{"compound": "[RuF₃(H₂O)₃](aq)", "system": "spin-1/2 octahedral complex", "method": "B3LYP-D4/C-PCM with no outer waters", "shortest bond length from Ru to F [Å]": 1.952, "longest bond length from Ru to F [Å]": 1.977, "shortest bond length from Ru to water [Å]": 2.095, "longest bond length from Ru to water [Å]": 2.108}